According to PBE0-D3(BJ)//ωB97X-D3(BJ), the gas-phase dissociative electron attachment e⁻ + Ni(CNMe) → Ni⁻ + CNMe (CNMe: methyl isocyanide) (remark: not checked against measurements; the double hybrid and the other functionals disagree) has a 0 K thermochemical limit for the reaction of 0.32 eV.